{"formula": "gaseous B2Br4⁺", "case": "doublet, cation of: diboron tetrabromide", "xc": "ωB97X-D3(BJ)", "bond distance d(B–Br) [Å]": 1.834, "B–B interatomic distance [Å]": 1.845}